First-principles data

Compound & Space group & System & Method & Remark & log10 of the vacancy concentration per host atom required to trap 50% of the Cl at 100 °C & log10 of the vacancy concentration per host atom required to trap 50% of the Cl at 400 °C & log10 of the vacancy concentration per host atom required to trap 50% of the Cl at 800 °C \\
\hline
TiC & #225 & bound Cl–vacancy pair, with the vacancy on the Ti site, & PBEsol on rescaled r²SCAN geometries & not checked against measurements; the lowest interstitial has a host atom off its site, which may take a high barrier to reach; the lone vacancy reconstructs, with host C displaced off the lattice sites & -51.3 & -28.1 & -17.3 \\
HfC & #225 & bound Cl–vacancy pair, with the vacancy on the C site, & PBEsol on rescaled r²SCAN geometries & not checked against measurements & -68.4 & -37.4 & -23.0 \\
TiAl & P4/mmm & Cl trapped at a vacancy of Ti & r2SCAN meta-GGA & not checked against measurements; run without spin, though r2SCAN would give the crystal moments & -36.4 & -20.8 & -13.6 \\